Relaxed structures from a DFT study of an adatom of Cl on free-standing monolayer MoS2 (2H) under 2% biaxial compression

They can include metastable forms and reference structures, such as a clean host or a free molecule. Learned potentials proposed many of the starting structures, and made any amorphous part.

A slab (ClMo36S72, charge -1), relaxed in r2SCAN+rVV10:
109
Lattice="18.6531 0 0 -9.3265 16.154 0 0 0 19" pbc="T T F"
S 0 1.792 6.642
S 3.106 1.793 6.65
S 9.327 12.568 6.65
S -7.774 15.258 6.641
S -4.665 15.256 6.65
S 7.775 15.257 6.641
S 6.217 1.793 6.652
S 9.327 1.794 6.654
S 12.437 1.793 6.652
S 15.548 1.793 6.65
S -1.553 4.485 6.651
S 1.554 4.485 6.651
S 4.662 4.487 6.652
S 7.772 4.487 6.654
S 10.882 4.487 6.655
S 13.992 4.487 6.653
S -3.107 7.179 6.654
S 0 7.179 6.653
S 3.108 7.179 6.654
S 6.217 7.18 6.654
S 9.327 7.18 6.655
S 12.437 7.18 6.654
S -4.662 9.872 6.654
S -1.554 9.871 6.654
S 1.555 9.871 6.654
S 4.663 9.872 6.654
S 7.772 9.873 6.652
S 10.882 9.873 6.652
S -6.218 12.565 6.65
S -3.108 12.563 6.652
S 0 12.563 6.653
S 3.109 12.564 6.652
S 6.219 12.565 6.65
S -1.555 15.255 6.653
S 1.556 15.255 6.653
S 4.666 15.256 6.65
Mo 0 -0.001 8.227
Mo 6.216 -0.001 8.228
Mo 12.438 -0.001 8.228
Mo -1.547 2.687 8.224
Mo 1.547 2.687 8.224
Mo 4.662 2.691 8.226
Mo 7.771 2.691 8.229
Mo 10.883 2.69 8.229
Mo 13.992 2.691 8.226
Mo -3.106 5.383 8.229
Mo 0 5.383 8.228
Mo 3.107 5.383 8.229
Mo 6.216 5.384 8.23
Mo 9.327 5.384 8.231
Mo 12.438 5.384 8.23
Mo -4.662 8.077 8.23
Mo -1.553 8.077 8.23
Mo 1.554 8.077 8.23
Mo 4.663 8.077 8.23
Mo 7.772 8.078 8.23
Mo 10.882 8.078 8.23
Mo -6.217 10.771 8.229
Mo -3.108 10.769 8.23
Mo 0 10.769 8.23
Mo 3.109 10.769 8.23
Mo 6.219 10.771 8.229
Mo 9.327 10.771 8.226
Mo -7.772 13.47 8.223
Mo -4.664 13.462 8.227
Mo -1.554 13.461 8.229
Mo 1.555 13.461 8.229
Mo 4.665 13.462 8.227
Mo 7.773 13.47 8.223
Mo -6.225 16.15 8.223
Mo 6.226 16.149 8.223
Mo 0 16.152 8.229
S 0.001 1.78 9.814
S 3.102 1.79 9.804
S 6.213 1.793 9.804
S 9.327 1.793 9.806
S 12.44 1.793 9.805
S 15.552 1.79 9.805
S -1.55 4.48 9.806
S 1.551 4.48 9.805
S 4.66 4.483 9.805
S 7.771 4.486 9.806
S 10.883 4.486 9.806
S 13.994 4.483 9.805
S -3.107 7.177 9.807
S 0.001 7.177 9.806
S 3.108 7.177 9.807
S 6.217 7.18 9.807
S 9.327 7.181 9.806
S 12.437 7.18 9.807
S -4.664 9.874 9.806
S -1.554 9.872 9.807
S 1.555 9.872 9.807
S 4.665 9.874 9.806
S 7.774 9.876 9.805
S 10.88 9.876 9.805
S -6.221 12.571 9.805
S -3.111 12.565 9.805
S 0 12.564 9.806
S 3.111 12.565 9.805
S 6.222 12.571 9.805
S 9.327 12.572 9.805
S -7.784 15.263 9.813
S -4.671 15.256 9.804
S -1.557 15.256 9.805
S 1.557 15.256 9.805
S 4.671 15.256 9.805
S 7.784 15.263 9.814
Cl 9.311 16.151 12.359

A slab (ClMo36S72, charge -1), relaxed in HSE06:
109
Lattice="18.5239 0 0 -9.262 16.0422 0 0 0 19" pbc="T T F"
S 0.005 1.782 6.692
S 3.087 1.774 6.703
S 6.17 1.782 6.692
S 9.26 1.781 6.692
S 12.349 1.781 6.692
S 15.439 1.781 6.692
S -1.541 4.457 6.694
S 1.546 4.454 6.698
S 4.628 4.454 6.698
S 7.715 4.457 6.694
S 10.804 4.457 6.692
S 13.894 4.457 6.692
S -3.085 7.132 6.694
S 0.002 7.131 6.698
S 3.087 7.13 6.699
S 6.173 7.131 6.697
S 9.26 7.132 6.694
S 12.349 7.132 6.692
S -4.628 9.808 6.692
S -1.544 9.807 6.699
S 1.544 9.803 6.699
S 4.631 9.803 6.699
S 7.719 9.807 6.698
S 10.803 9.808 6.692
S -6.175 12.488 6.698
S -3.094 12.481 6.703
S -0.003 12.476 6.698
S 3.087 12.475 6.697
S 6.178 12.476 6.698
S 9.269 12.481 6.702
S -7.709 15.145 6.698
S -4.64 15.146 6.699
S -1.546 15.146 6.693
S 1.543 15.148 6.694
S 4.632 15.148 6.694
S 7.721 15.146 6.692
Mo 9.26 -0.001 8.26
Mo 12.349 -0.001 8.261
Mo 15.438 -0.001 8.259
Mo -1.542 2.673 8.26
Mo 1.544 2.671 8.266
Mo 4.63 2.671 8.266
Mo 7.716 2.673 8.26
Mo 10.805 2.673 8.259
Mo 13.894 2.673 8.259
Mo -3.086 5.348 8.261
Mo 0.001 5.347 8.264
Mo 3.087 5.347 8.267
Mo 6.173 5.347 8.265
Mo 9.261 5.348 8.261
Mo 12.349 5.348 8.259
Mo -4.631 8.023 8.26
Mo -1.543 8.022 8.265
Mo 1.544 8.021 8.267
Mo 4.631 8.021 8.267
Mo 7.718 8.022 8.264
Mo 10.805 8.023 8.26
Mo -6.175 10.701 8.254
Mo -3.089 10.697 8.266
Mo 0 10.695 8.267
Mo 3.087 10.694 8.267
Mo 6.175 10.695 8.267
Mo 9.264 10.697 8.266
Mo -7.711 13.373 8.279
Mo -4.638 13.373 8.279
Mo -1.546 13.369 8.266
Mo 1.543 13.367 8.265
Mo 4.632 13.367 8.264
Mo 7.721 13.369 8.266
Mo -9.256 16.039 8.254
Mo -6.175 16.034 8.279
Mo -3.093 16.039 8.254
S 0.001 1.775 9.83
S 3.087 1.779 9.841
S 6.173 1.775 9.831
S 9.26 1.781 9.827
S 12.349 1.783 9.828
S 15.439 1.781 9.827
S -1.543 4.453 9.83
S 1.543 4.453 9.834
S 4.631 4.453 9.834
S 7.718 4.454 9.83
S 10.806 4.456 9.828
S 13.893 4.456 9.828
S -3.089 7.131 9.83
S -0.001 7.129 9.834
S 3.087 7.129 9.836
S 6.176 7.129 9.834
S 9.264 7.131 9.83
S 12.349 7.132 9.827
S -4.637 9.808 9.83
S -1.546 9.805 9.834
S 1.543 9.804 9.836
S 4.632 9.804 9.836
S 7.721 9.805 9.834
S 10.811 9.808 9.83
S -3.09 12.479 9.841
S -0.002 12.478 9.835
S 3.088 12.478 9.834
S 6.177 12.479 9.834
S 9.265 12.479 9.84
S -1.55 15.153 9.831
S 1.542 15.152 9.83
S 4.633 15.152 9.83
S 7.725 15.153 9.83
S -6.175 12.479 9.853
S -7.717 15.15 9.853
S -4.633 15.15 9.853
Cl -6.176 14.256 12.308

A slab (ClMo36S72, charge -1), relaxed in HSE06:
109
Lattice="18.5239 0 0 -9.262 16.0422 0 0 0 19" pbc="T T F"
S 0 1.778 6.628
S 3.083 1.78 6.633
S 6.174 1.781 6.633
S 9.262 1.781 6.635
S 12.351 1.781 6.633
S 15.441 1.78 6.633
S -1.542 4.453 6.633
S 1.542 4.453 6.633
S 4.629 4.456 6.633
S 7.718 4.456 6.635
S 10.806 4.456 6.635
S 13.895 4.456 6.633
S -3.086 7.13 6.635
S 0 7.13 6.635
S 3.086 7.13 6.635
S 6.174 7.131 6.635
S 9.262 7.131 6.635
S 12.35 7.131 6.635
S -4.631 9.805 6.636
S -1.543 9.804 6.636
S 1.544 9.804 6.636
S 4.631 9.805 6.635
S 7.718 9.805 6.634
S 10.806 9.805 6.634
S -6.176 12.48 6.634
S -3.088 12.477 6.635
S 0 12.477 6.636
S 3.088 12.477 6.635
S 6.177 12.48 6.634
S 9.262 12.482 6.634
S -1.544 15.15 6.635
S 1.545 15.15 6.635
S -7.722 15.153 6.628
S -4.634 15.151 6.633
S 4.634 15.151 6.633
S 7.722 15.153 6.628
Mo 0 0 8.206
Mo 6.173 -0.001 8.202
Mo 9.262 -0.001 8.203
Mo 12.352 -0.001 8.202
Mo -1.537 2.669 8.199
Mo 1.537 2.669 8.199
Mo 4.629 2.673 8.199
Mo 7.717 2.672 8.202
Mo 10.807 2.672 8.202
Mo 13.895 2.672 8.199
Mo -3.086 5.346 8.202
Mo 0 5.346 8.201
Mo 3.086 5.346 8.202
Mo 6.173 5.347 8.202
Mo 9.262 5.347 8.202
Mo 12.351 5.347 8.202
Mo -4.63 8.022 8.203
Mo -1.543 8.021 8.203
Mo 1.543 8.021 8.203
Mo 4.63 8.022 8.203
Mo 7.718 8.023 8.202
Mo 10.806 8.023 8.202
Mo -6.175 10.697 8.203
Mo -3.087 10.695 8.204
Mo 0 10.695 8.204
Mo 3.087 10.695 8.203
Mo 6.175 10.697 8.202
Mo 9.262 10.697 8.2
Mo -7.719 13.376 8.2
Mo -4.632 13.369 8.202
Mo -1.544 13.368 8.203
Mo 1.544 13.368 8.203
Mo 4.632 13.369 8.202
Mo 7.719 13.376 8.2
Mo -6.182 16.039 8.199
Mo 6.182 16.039 8.199
S 0 1.77 9.782
S 3.082 1.779 9.771
S 6.17 1.782 9.769
S 9.262 1.782 9.77
S 12.354 1.782 9.769
S 15.442 1.779 9.771
S -1.54 4.45 9.77
S 1.54 4.45 9.77
S 4.628 4.453 9.769
S 7.717 4.455 9.77
S 10.807 4.455 9.77
S 13.896 4.453 9.769
S -3.086 7.128 9.771
S 0 7.127 9.771
S 3.086 7.128 9.771
S 6.174 7.13 9.77
S 9.262 7.131 9.77
S 12.35 7.13 9.771
S -4.632 9.805 9.771
S -1.544 9.803 9.772
S 1.544 9.803 9.772
S 4.632 9.805 9.771
S 7.72 9.808 9.77
S 10.804 9.807 9.77
S -6.178 12.483 9.771
S -3.089 12.478 9.772
S 0 12.478 9.772
S 3.089 12.478 9.771
S 6.178 12.483 9.771
S 9.262 12.484 9.772
S -7.729 15.157 9.783
S -4.638 15.151 9.771
S -1.546 15.151 9.771
S 1.546 15.151 9.771
S 4.638 15.151 9.771
S 7.729 15.157 9.783
Cl -0.001 0 12.372

A slab (ClMo36S72, charge +1, net moment 2 μB), relaxed in HSE06:
109
Lattice="18.5239 0 0 -9.262 16.0422 0 0 0 19" pbc="T T F"
S 0 1.781 6.737
S 3.085 1.784 6.737
S 6.176 1.784 6.736
S 9.263 1.78 6.735
S 12.347 1.783 6.735
S 15.438 1.784 6.737
S -1.546 4.457 6.736
S 1.545 4.457 6.738
S 4.631 4.454 6.736
S 7.716 4.457 6.735
S 10.807 4.457 6.735
S 13.893 4.454 6.735
S -3.086 7.131 6.735
S 0 7.127 6.736
S 3.085 7.13 6.736
S 6.175 7.131 6.735
S 9.262 7.127 6.735
S 12.347 7.13 6.735
S -4.63 9.801 6.736
S -1.546 9.804 6.736
S 1.545 9.805 6.736
S 4.631 9.801 6.736
S 7.715 9.804 6.736
S 10.807 9.805 6.736
S -6.177 12.477 6.736
S -3.087 12.479 6.737
S 0 12.475 6.736
S 3.085 12.477 6.736
S 6.176 12.479 6.737
S 9.262 12.474 6.736
S -4.63 15.148 6.736
S 4.631 15.148 6.736
S -7.717 15.152 6.739
S -1.545 15.151 6.736
S 1.545 15.152 6.736
S 7.715 15.151 6.737
Mo 3.096 0.004 8.308
Mo 6.174 0.001 8.306
Mo 12.351 0 8.305
Mo 15.433 0.001 8.307
Mo 18.517 0.001 8.308
Mo -1.542 2.676 8.306
Mo 1.542 2.674 8.308
Mo 4.631 2.673 8.306
Mo 7.721 2.674 8.305
Mo 10.804 2.675 8.305
Mo 13.892 2.672 8.305
Mo -3.089 5.349 8.305
Mo -0.001 5.345 8.306
Mo 3.09 5.348 8.306
Mo 6.173 5.349 8.305
Mo 9.261 5.345 8.304
Mo 12.351 5.348 8.304
Mo -1.542 8.022 8.306
Mo 1.542 8.023 8.306
Mo 4.63 8.018 8.306
Mo 7.72 8.021 8.305
Mo 10.804 8.022 8.305
Mo 13.892 8.018 8.305
Mo -6.172 10.694 8.306
Mo -3.089 10.696 8.306
Mo -0.001 10.692 8.306
Mo 3.089 10.695 8.306
Mo 6.173 10.696 8.306
Mo 9.26 10.691 8.306
Mo -4.633 13.366 8.307
Mo -1.541 13.369 8.306
Mo 1.542 13.37 8.306
Mo 4.63 13.366 8.306
Mo 7.721 13.369 8.307
Mo 10.804 13.363 8.308
Mo 0 16.04 8.305
S -7.716 15.152 9.843
S -0.003 1.786 9.879
S 3.088 1.788 9.879
S 6.177 1.784 9.876
S 9.263 1.781 9.875
S 12.347 1.783 9.875
S 15.437 1.785 9.876
S -1.547 4.458 9.876
S 1.545 4.458 9.877
S 4.632 4.455 9.876
S 7.717 4.456 9.874
S 10.807 4.458 9.874
S 13.893 4.454 9.875
S -3.086 7.131 9.875
S 0 7.128 9.876
S 3.085 7.13 9.876
S 6.176 7.131 9.875
S 9.262 7.127 9.874
S 12.347 7.13 9.875
S -4.63 9.8 9.876
S -1.546 9.804 9.876
S 1.545 9.805 9.876
S 4.631 9.801 9.876
S 7.715 9.802 9.876
S 10.807 9.803 9.876
S -6.174 12.472 9.879
S -3.086 12.478 9.876
S 0 12.475 9.876
S 3.085 12.477 9.876
S 6.175 12.478 9.877
S 9.259 12.47 9.879
S -4.624 15.148 9.879
S 4.63 15.149 9.876
S -1.544 15.151 9.876
S 1.545 15.153 9.875
S 7.71 15.151 9.879
Cl -7.668 15.159 12.265

A slab (ClMo36S72, net moment 1 μB), relaxed in HSE06:
109
Lattice="18.5239 0 0 -9.262 16.0422 0 0 0 19" pbc="T T F"
S 0 1.799 6.722
S 3.087 1.798 6.724
S 6.175 1.799 6.722
S 9.262 1.799 6.72
S 12.349 1.799 6.72
S 15.437 1.799 6.72
S -1.543 4.473 6.721
S 1.544 4.472 6.722
S 4.631 4.472 6.722
S 7.718 4.473 6.721
S 10.806 4.473 6.72
S 13.893 4.473 6.72
S -3.087 7.147 6.722
S 0 7.147 6.722
S 3.087 7.146 6.722
S 6.175 7.147 6.722
S 9.262 7.147 6.722
S 12.349 7.147 6.722
S -4.631 9.82 6.724
S -1.545 9.821 6.723
S 1.543 9.82 6.722
S 4.631 9.82 6.722
S 7.72 9.821 6.724
S 10.806 9.82 6.724
S -6.175 12.494 6.729
S -3.087 12.494 6.724
S 0 12.494 6.722
S 3.087 12.494 6.721
S 6.175 12.494 6.722
S 9.262 12.494 6.724
S -7.718 15.168 6.724
S -4.631 15.168 6.724
S -1.544 15.167 6.722
S 1.544 15.167 6.72
S 4.631 15.167 6.72
S 7.719 15.167 6.723
Mo 0 0.018 8.292
Mo 3.087 0.016 8.294
Mo 6.175 0.018 8.292
Mo 9.262 0.017 8.289
Mo 12.349 0.017 8.288
Mo 15.436 0.017 8.289
Mo -1.544 2.691 8.289
Mo 1.543 2.691 8.291
Mo 4.631 2.691 8.291
Mo 7.719 2.691 8.289
Mo 10.806 2.69 8.288
Mo 13.893 2.69 8.288
Mo -3.087 5.364 8.289
Mo 0 5.364 8.29
Mo 3.087 5.364 8.29
Mo 6.175 5.364 8.29
Mo 9.262 5.364 8.289
Mo 12.349 5.364 8.289
Mo -4.629 8.036 8.292
Mo -1.543 8.037 8.291
Mo 1.544 8.038 8.29
Mo 4.631 8.038 8.29
Mo 7.718 8.037 8.291
Mo 10.804 8.036 8.292
Mo -6.175 10.703 8.296
Mo -3.087 10.712 8.294
Mo 0.001 10.711 8.291
Mo 3.087 10.711 8.29
Mo 6.174 10.711 8.291
Mo 9.262 10.712 8.294
Mo -7.725 13.389 8.297
Mo -4.624 13.389 8.296
Mo -1.542 13.384 8.292
Mo 1.544 13.385 8.289
Mo 4.631 13.385 8.289
Mo 7.717 13.384 8.292
S -6.174 12.493 9.828
S -0.001 1.801 9.86
S 3.087 1.801 9.86
S 6.176 1.801 9.86
S 9.263 1.799 9.858
S 12.349 1.799 9.857
S 15.436 1.799 9.858
S -1.544 4.473 9.858
S 1.544 4.473 9.859
S 4.631 4.473 9.859
S 7.719 4.473 9.858
S 10.806 4.472 9.858
S 13.893 4.472 9.858
S -3.086 7.144 9.859
S 0.001 7.146 9.859
S 3.087 7.146 9.859
S 6.174 7.146 9.859
S 9.261 7.144 9.86
S 12.349 7.144 9.86
S -4.626 9.814 9.864
S -1.542 9.819 9.86
S 1.544 9.82 9.859
S 4.631 9.82 9.859
S 7.717 9.819 9.861
S 10.801 9.814 9.864
S -3.079 12.493 9.864
S 0.003 12.494 9.859
S 3.087 12.494 9.858
S 6.172 12.494 9.86
S 9.254 12.493 9.864
S -7.722 15.175 9.864
S -4.628 15.175 9.864
S -1.542 15.169 9.86
S 1.544 15.168 9.858
S 4.63 15.168 9.858
S 7.716 15.169 9.86
Cl -6.168 12.467 12.28

A slab (ClMo36S72, net moment 1 μB), relaxed in HSE06:
109
Lattice="18.5239 0 0 -9.262 16.0422 0 0 0 19" pbc="T T F"
S 0.001 1.783 6.725
S 3.087 1.782 6.724
S 6.175 1.782 6.723
S 9.263 1.782 6.723
S 12.35 1.782 6.724
S 15.437 1.783 6.725
S -1.543 4.455 6.725
S 1.544 4.457 6.724
S 4.631 4.456 6.723
S 7.719 4.456 6.722
S 10.806 4.456 6.723
S 13.894 4.457 6.724
S -3.087 7.13 6.724
S 0 7.13 6.724
S 3.087 7.13 6.723
S 6.175 7.13 6.723
S 9.262 7.13 6.723
S 12.35 7.13 6.723
S -4.631 9.804 6.724
S -1.543 9.803 6.724
S 1.544 9.804 6.724
S 4.631 9.803 6.724
S 7.719 9.804 6.724
S 10.807 9.803 6.724
S -6.175 12.478 6.725
S -3.087 12.477 6.724
S 0.001 12.477 6.724
S 3.089 12.478 6.725
S 6.175 12.477 6.725
S 9.263 12.477 6.725
S -7.717 15.151 6.725
S -4.63 15.15 6.724
S -1.543 15.15 6.723
S 1.544 15.151 6.724
S 4.631 15.151 6.725
S 7.719 15.151 6.729
Mo 0.007 0.004 8.297
Mo 3.09 -0.001 8.293
Mo 6.176 0 8.292
Mo 9.262 0 8.292
Mo 12.348 -0.001 8.293
Mo 15.43 0.004 8.297
Mo -1.543 2.673 8.295
Mo 1.544 2.675 8.293
Mo 4.632 2.674 8.291
Mo 7.719 2.674 8.291
Mo 10.806 2.674 8.292
Mo 13.893 2.675 8.293
Mo -3.087 5.348 8.293
Mo 0.001 5.348 8.293
Mo 3.088 5.348 8.292
Mo 6.175 5.347 8.291
Mo 9.262 5.347 8.291
Mo 12.349 5.348 8.292
Mo -4.63 8.021 8.292
Mo -1.543 8.021 8.292
Mo 1.544 8.021 8.292
Mo 4.631 8.021 8.292
Mo 7.719 8.021 8.291
Mo 10.806 8.021 8.291
Mo -6.174 10.694 8.293
Mo -3.087 10.695 8.292
Mo 0 10.695 8.292
Mo 3.088 10.694 8.293
Mo 6.174 10.693 8.293
Mo 9.264 10.693 8.293
Mo -7.718 13.369 8.295
Mo -4.63 13.368 8.293
Mo -1.543 13.368 8.292
Mo 1.544 13.369 8.293
Mo 4.632 13.369 8.295
Mo 7.719 13.361 8.297
S 7.719 15.151 9.827
S 0.004 1.789 9.865
S 3.089 1.783 9.861
S 6.176 1.783 9.86
S 9.262 1.783 9.86
S 12.348 1.783 9.861
S 15.434 1.789 9.865
S -1.543 4.457 9.862
S 1.545 4.458 9.861
S 4.632 4.456 9.86
S 7.719 4.456 9.859
S 10.806 4.456 9.86
S 13.892 4.458 9.861
S -3.087 7.13 9.861
S 0.001 7.13 9.861
S 3.088 7.13 9.86
S 6.175 7.129 9.86
S 9.262 7.129 9.86
S 12.35 7.13 9.86
S -4.63 9.803 9.861
S -1.543 9.803 9.861
S 1.544 9.803 9.861
S 4.63 9.801 9.861
S 7.719 9.802 9.861
S 10.807 9.801 9.861
S -6.173 12.477 9.862
S -3.087 12.477 9.861
S 0 12.477 9.861
S 3.087 12.477 9.862
S 6.171 12.471 9.865
S 9.267 12.471 9.865
S -7.71 15.15 9.865
S -4.628 15.151 9.861
S -1.543 15.151 9.86
S 1.542 15.151 9.861
S 4.624 15.15 9.865
Cl 7.715 15.148 12.278

A slab (ClMo36S72, charge -1), relaxed in HSE06:
109
Lattice="18.5239 0 0 -9.262 16.0422 0 0 0 19" pbc="T T F"
S -0.009 1.791 6.692
S 3.073 1.782 6.703
S 6.156 1.791 6.692
S 9.246 1.789 6.692
S 12.335 1.789 6.692
S 15.425 1.789 6.692
S -1.555 4.465 6.694
S 1.532 4.462 6.699
S 4.615 4.462 6.699
S 7.701 4.465 6.694
S 10.79 4.465 6.692
S 13.88 4.465 6.692
S -3.099 7.14 6.694
S -0.012 7.139 6.698
S 3.073 7.138 6.7
S 6.159 7.139 6.698
S 9.246 7.14 6.694
S 12.335 7.14 6.692
S -4.642 9.816 6.693
S -1.558 9.815 6.699
S 1.53 9.811 6.7
S 4.617 9.811 6.7
S 7.705 9.815 6.699
S 10.789 9.816 6.693
S -6.189 12.496 6.699
S -3.108 12.489 6.703
S -0.017 12.484 6.699
S 3.073 12.483 6.698
S 6.164 12.484 6.699
S 9.255 12.489 6.703
S -7.723 15.154 6.698
S -4.654 15.154 6.699
S -1.56 15.154 6.692
S 1.529 15.156 6.694
S 4.618 15.156 6.694
S 7.707 15.154 6.692
Mo 3.073 0 8.279
Mo 6.155 0.005 8.254
Mo 9.246 0.007 8.26
Mo 12.335 0.007 8.261
Mo 15.424 0.007 8.26
Mo 18.515 0.005 8.254
Mo 1.53 2.679 8.267
Mo 4.616 2.679 8.267
Mo 7.702 2.681 8.26
Mo 10.791 2.681 8.259
Mo 13.88 2.681 8.259
Mo 16.968 2.681 8.26
Mo -0.013 5.355 8.265
Mo 3.073 5.355 8.268
Mo 6.16 5.355 8.265
Mo 9.247 5.356 8.261
Mo 12.335 5.356 8.259
Mo 15.424 5.356 8.261
Mo -1.557 8.03 8.265
Mo 1.53 8.029 8.268
Mo 4.617 8.029 8.268
Mo 7.704 8.03 8.265
Mo 10.791 8.031 8.26
Mo 13.879 8.031 8.26
Mo -3.103 10.705 8.267
Mo -0.014 10.703 8.268
Mo 3.073 10.702 8.268
Mo 6.161 10.703 8.268
Mo 9.25 10.705 8.267
Mo 12.335 10.709 8.255
Mo -7.725 13.381 8.279
Mo -4.652 13.381 8.279
Mo -1.56 13.377 8.266
Mo 1.529 13.375 8.265
Mo 4.618 13.375 8.265
Mo 7.707 13.377 8.266
S -0.013 1.783 9.83
S 3.073 1.787 9.841
S 6.16 1.783 9.83
S 9.246 1.789 9.827
S 12.335 1.791 9.827
S 15.424 1.789 9.827
S -1.558 4.461 9.83
S 1.529 4.461 9.835
S 4.617 4.461 9.835
S 7.704 4.461 9.83
S 10.792 4.464 9.827
S 13.879 4.464 9.827
S -3.104 7.139 9.83
S -0.015 7.137 9.834
S 3.073 7.137 9.837
S 6.162 7.137 9.834
S 9.25 7.139 9.83
S 12.335 7.14 9.827
S -4.65 9.816 9.831
S -1.56 9.813 9.835
S 1.529 9.812 9.836
S 4.618 9.812 9.836
S 7.707 9.813 9.835
S 10.797 9.816 9.831
S -3.104 12.487 9.841
S -0.016 12.487 9.835
S 3.073 12.487 9.834
S 6.163 12.487 9.835
S 9.251 12.487 9.841
S -1.564 15.162 9.83
S 1.528 15.16 9.83
S 4.619 15.16 9.83
S 7.711 15.162 9.83
S -6.189 12.488 9.853
S -7.731 15.158 9.853
S -4.647 15.158 9.853
Cl -6.192 14.275 12.308

A slab (ClMo36S72, charge +1), relaxed in rev-vdW-DF2:
109
Lattice="18.6397 0 0 -9.3199 16.1425 0 0 0 19" pbc="T T F"
S 6.213 1.795 6.941
S 9.32 1.795 6.941
S 1.555 4.485 6.947
S 4.661 4.483 6.941
S 7.767 4.484 6.939
S 10.872 4.483 6.941
S 13.978 4.485 6.947
S -3.107 7.173 6.943
S 0 7.173 6.943
S 3.107 7.174 6.942
S 6.214 7.174 6.941
S 9.319 7.174 6.941
S 12.426 7.174 6.942
S -4.661 9.865 6.943
S -1.553 9.865 6.943
S 1.555 9.865 6.944
S 4.66 9.863 6.947
S 10.873 9.863 6.947
S -3.107 12.556 6.943
S 0.001 12.556 6.943
S -4.658 15.247 6.947
S -1.553 15.246 6.942
S 1.552 15.247 6.947
S 0.003 1.799 6.953
S 3.106 1.793 6.95
S 12.427 1.793 6.95
S 15.53 1.799 6.953
S -1.553 4.482 6.951
S 7.767 9.866 6.95
S 6.21 12.55 6.954
S 9.323 12.55 6.953
S -6.215 12.556 6.951
S 3.109 12.556 6.951
S -7.76 15.246 6.953
S 4.653 15.246 6.954
S 7.767 15.246 6.984
Mo 3.116 -0.001 8.542
Mo 6.216 0.002 8.533
Mo 9.317 0.002 8.533
Mo 12.418 -0.001 8.543
Mo -1.553 2.691 8.545
Mo 1.557 2.699 8.542
Mo 4.663 2.692 8.534
Mo 7.767 2.692 8.53
Mo 10.87 2.692 8.534
Mo 13.976 2.699 8.542
Mo -3.109 5.382 8.536
Mo 0.002 5.382 8.536
Mo 3.11 5.382 8.533
Mo 6.214 5.38 8.53
Mo 9.319 5.38 8.53
Mo 12.423 5.382 8.533
Mo -4.661 8.071 8.532
Mo -1.553 8.071 8.532
Mo 1.554 8.071 8.532
Mo 4.661 8.068 8.533
Mo 7.767 8.068 8.534
Mo 10.872 8.068 8.533
Mo -6.213 10.759 8.536
Mo -3.107 10.762 8.532
Mo 0 10.762 8.532
Mo 3.107 10.759 8.537
Mo 6.208 10.754 8.543
Mo 9.325 10.754 8.542
Mo -7.766 13.452 8.545
Mo -4.658 13.453 8.536
Mo -1.553 13.453 8.532
Mo 1.551 13.453 8.537
Mo 4.659 13.452 8.545
Mo 0.035 0.02 8.556
Mo 15.499 0.02 8.556
Mo 7.767 13.413 8.556
S 7.767 15.246 10.015
S 0.012 1.82 10.139
S 3.117 1.8 10.129
S 6.217 1.796 10.122
S 9.316 1.796 10.122
S 12.416 1.8 10.129
S 15.521 1.82 10.139
S -1.553 4.493 10.129
S 1.56 4.496 10.127
S 4.664 4.486 10.122
S 7.767 4.484 10.12
S 10.869 4.486 10.122
S 13.973 4.496 10.127
S -3.107 7.177 10.123
S 0 7.177 10.123
S 3.107 7.174 10.122
S 6.213 7.17 10.122
S 9.32 7.17 10.122
S 12.426 7.174 10.122
S -4.657 9.863 10.123
S -1.553 9.865 10.121
S 1.551 9.863 10.123
S 4.653 9.853 10.127
S 7.767 9.853 10.129
S 10.88 9.853 10.127
S 6.196 12.532 10.139
S 9.337 12.532 10.139
S -6.206 12.551 10.129
S -3.104 12.554 10.123
S -0.003 12.554 10.123
S 3.099 12.551 10.129
S -7.737 15.243 10.139
S -4.647 15.245 10.127
S -1.553 15.247 10.122
S 1.54 15.245 10.127
S 4.631 15.243 10.139
Cl 7.769 15.248 12.061
